- α-cristobalite SiO2(101) with 4.9 Q³ silanols/nm², C atom (in C3MnO3; bonded to O and Mn; one of 3 alike) of the adsorbed product of the step O-H* + Mn(MeCp)(CO)3 → O-Mn(CO)3* + MeCpH, coverage 0.61 × 10¹⁴ cm⁻²: HSE06 ΔSCF on r2SCAN+rVV10 geometries (remark: not checked against measurements; the product may have lower forms; less sure, as electrons probably drifted into a level that the hole pulls down) core-level C 1s binding-energy shift (relative to C bonded to O and Mn in gaseous Mn(MeCp)(CO)3) 0.33 eV
- amorphous HfO2 with 6.7 F atoms/nm², C atom (bonded to 3 H and N; one of 2 alike) of intact adsorbed HNMe2, coverage 0.84 × 10¹⁴ cm⁻²: r2SCAN ΔSCF on r2SCAN+rVV10 geometries (remark: not checked against measurements; one small patch, and a learned potential made the glass; the surface is metastable, as it has a lower form; a bond of the surface opens) C 1s binding energy shift with respect to C bonded to 3 H and N in gas-phase dimethylamine 0.12 eV, initial-state part of the C 1s shift (relative to C bonded to 3 H and N in gaseous HNMe2) 1.21 eV, final-state (screening) part of the C 1s shift (relative to C bonded to 3 H and N in gaseous HNMe2) -1.09 eV